Computed values

We ran HISS on a Ta_Hf center in monoclinic HfO2 (P21/c) (net spin 0 μB at charge +1 and 1 μB at charge 0) (remark: such barriers missed their lab check, and real ones can be far lower) and found that its classical capture barrier from the configuration-coordinate curves (electron capture at charge +1) is 0.09 eV and its Marcus capture barrier (electron capture at charge +1) is 0.08 eV.